Simulation summary

single Cu dopant replacing a host atom 3.0 Å under the Ru(10-10) surface by r²SCAN+rVV10 on rescaled rev-vdW-DF2 geometries (remark: the same calculation in rev-vdW-DF2 missed its lab check on pure metals) → substitution energy (Cu taken from solid Cu, Ru returned to solid Ru) 0.98 eV, segregation energy (from the like site 4.6 Å deep, negative if this site is favored) 0.13 eV
Ni_Rh in RhSi(011) (structure type MnP, Si termination, depth 3.3 Å), lattice constants ordered b < a < c by r²SCAN+rVV10 on rescaled rev-vdW-DF2 geometries (remark: the same calculation in rev-vdW-DF2 missed its lab check on pure metals) → substitution energy (Ni taken from ferromagnetic solid Ni, Rh returned to solid Rh) 0.71 eV